| Crystal | Symmetry | Theory | Average volume per atom [Å3/atom] |
|---|---|---|---|
| Sc5SeS5 | C2/m | r2SCAN | 19.6 |